DFT results

Task: estimate the PBE result for TaC [P63/mmc] (on the lattice of TaN).
Answer: DOS near E_F (about ±0.2 eV) 0.622 states/eV per atom and average electron speed at the Fermi level 4.516 10⁵ m/s

Q: What does PBE give for Mn2FePt3 [Pmmm] (remark: not the ground state)?
A: The DOS near E_F (about ±0.2 eV) is 0.912 states/eV per atom, the DOS spin polarization near E_F is -14.66 % and the maximum site-projected spin moment is 3.455 Bohr magnetons.

Task: estimate the PBEsol result for GeSiC [Imm2] (+2% biaxial strain in the (001) plane, other dimensions held).
Answer: DOS near E_F (about ±0.2 eV) 0.065 states/eV per atom and mean in-plane normal stress in the tension-positive convention 5.563 GPa

Task: estimate the r2SCAN+rVV10 result for GeSn2C2 [Imm2] (at 1 GPa) (remark: doubtful: the average over energy may be far from the value at the Fermi level itself, and can even change the other way).
Answer: DOS near E_F (about ±0.2 eV) 0.287 states/eV per atom

Task: estimate the LAK result for CuPt-ordered GaAs0.5Sb0.5 (uniaxially strained by +1.5% along [0001]).
Answer: DOS near E_F (about ±0.2 eV) 0.006 states/eV per atom

Task: estimate the SCAN result for WVS4 [P-6m2] (-3% biaxial strain in the (0001) plane).
Answer: DOS near E_F (about ±0.2 eV) 0.132 states/eV per atom, DOS spin polarization near E_F -41.77 % and maximum site-projected spin moment 0.927 Bohr magnetons

Q: What does PBEsol give for Sr2PtO2S2 [Imm2] (uniaxially strained by -0.5% along [001]) (remark: doubtful)?
A: The DOS near E_F (about ±0.2 eV) is 0.169 states/eV per atom.

Task: estimate the PBEsol result for L12 LaPb3 [Pm-3m] (remark: doubtful).
Answer: DOS near E_F (about ±0.2 eV) 0.645 states/eV per atom and average electron speed at the Fermi level 5.145 10⁵ m/s

Task: estimate the r2SCAN result for Zn3As2 [Pn-3m] (in the unit cell of Zn3P2).
Answer: DOS near E_F (about ±0.2 eV) 0.107 states/eV per atom

Task: estimate the WC result for K2NiF4-type Sr2MnO4 (remark: not the ground state; doubtful).
Answer: DOS near E_F (about ±0.2 eV) 0.092 states/eV per atom and DOS spin polarization near E_F 99.64 %

Task: estimate the PBE result for ordered Hf0.6Ti0.4N [R-3m] (uniaxially strained by +1% along [11-20]).
Answer: DOS near E_F (about ±0.2 eV) 0.405 states/eV per atom, energy relative to the unstrained structure 1.297 meV per atom and applied uniaxial stress (σ > 0 for tension) 3.637 GPa

Task: estimate the PBEsol result for AcH2 [Fm-3m] (uniaxially strained by -2.25% along [111]).
Answer: DOS near E_F (about ±0.2 eV) 0.299 states/eV per atom, average electron speed at the Fermi level 5.718 10⁵ m/s, energy relative to the unstrained structure 2.997 meV per atom and applied uniaxial stress (σ > 0 for tension) -2.477 GPa

Q: What does WC give for Ru2N [R-3m] (in the unit cell of Mo2N)?
A: The DOS near E_F (about ±0.2 eV) is 1.411 states/eV per atom and the average electron speed at the Fermi level is 3.086 10⁵ m/s.

Task: estimate the r2SCAN result for Mg2ScTa [Pmm2] (+2% biaxial strain in the (001) plane).
Answer: DOS near E_F (about ±0.2 eV) 0.866 states/eV per atom

Q: What does PW91 give for rocksalt InN [Fm-3m] (+2.4% (001) biaxial strain, out-of-plane dimension fixed) (remark: doubtful)?
A: The DOS near E_F (about ±0.2 eV) is 0.037 states/eV per atom.

Q: What does PBEsol give for SrCaRu2O6 [I-42m] (-1.6% biaxial strain in the (001) plane)?
A: The DOS near E_F (about ±0.2 eV) is 0.528 states/eV per atom, the DOS spin polarization near E_F is -19.72 %, the maximum site-projected spin moment is 0.874 Bohr magnetons, the energy relative to the unstrained structure is 5.947 meV per atom and the mean in-plane normal stress in the tension-positive convention is -5.218 GPa.

Task: estimate the PBE result for Au2PbSb2 [Cmcm].
Answer: DOS near E_F (about ±0.2 eV) 0.524 states/eV per atom

Task: estimate the PBE result for MnP-type CrP (-4.5% (100) biaxial strain, out-of-plane dimension fixed).
Answer: DOS near E_F (about ±0.2 eV) 0.685 states/eV per atom, energy relative to the unstrained structure 80.29 meV per atom and mean in-plane normal stress in the tension-positive convention -26.43 GPa

Q: What does r2SCAN+rVV10 give for PbBeS2 [R-3m]?
A: The DOS near E_F (about ±0.2 eV) is 0.058 states/eV per atom.

Q: What does PBEsol give for Ru5Cu2Al3 [P2/m] (at 20 GPa)?
A: The DOS near E_F (about ±0.2 eV) is 0.929 states/eV per atom.

Q: What does PBE give for ordered Ta0.25Nb0.75N [Pmmm]?
A: The DOS near E_F (about ±0.2 eV) is 0.421 states/eV per atom.

Task: estimate the PBE result for Co7Pd3 [P3m1] (+1% uniaxial strain along [1-100], other dimensions held).
Answer: DOS near E_F (about ±0.2 eV) 0.952 states/eV per atom, DOS spin polarization near E_F -68.08 %, maximum site-projected spin moment 1.909 Bohr magnetons, energy relative to the unstrained structure 1.082 meV per atom and applied uniaxial stress (σ > 0 for tension) 2.941 GPa

Q: What does r2SCAN give for MoTiAgAl6 [P2] (at 7.5 GPa)?
A: The DOS near E_F (about ±0.2 eV) is 0.579 states/eV per atom.

Task: estimate the LAK result for ordered Zr0.75Ti0.25N [P4/mmm] (+1.5% (001) biaxial strain, out-of-plane dimension fixed).
Answer: DOS near E_F (about ±0.2 eV) 0.382 states/eV per atom